Computed values

Ti4TaW3C4 (Cm), +1% isotropic strain within the (001) plane / DFT (r2SCAN) / lattice constant a: 10.68 Å / lattice constant b: 5.958 Å / lattice constant c: 5.931 Å / density: 10.40 g/cm³ / mean distance to the nearest neighbour: 2.106 Å / shortest distance from C to its first shell of neighbours: 2.079 Å
fluorite-type CoSi2, under 6 GPa / DFT (r2SCAN) / calculated band gap: 0.00 eV
RuCuAl4 (P4/mmm), at 2.5 GPa / DFT (PBEsol) / volume: 16.1 Å³/atom
3R-MoSe2, -1.5% isotropic strain within the (0001) plane / DFT (LDA) / calculated smallest direct gap: 1.671 eV [observed: unstrained MoSe2 (2H, P63/mmc): smallest direct gap = 1.69 eV (single crystal, 77 K, A exciton series limit, E perpendicular to c, exciton absorption series)]